Simulation summary

When Rb2Na2Mg3ZnAs4 (space group Fmm2) is calculated with rev-vdW-DF2 (remark: doubtful: it includes the strain energy of another functional's geometry), the energy of mixing from RbNaMg2As2 and RbNaZn2As2 in the P4mm structure is 0.638 meV/atom.

We ran BLYP on RbNaMgZnAs2 (space group Pmm2) and found that its energy of mixing from RbNaMg2As2 and RbNaZn2As2 in the P4mm structure is -15.55 meV/atom.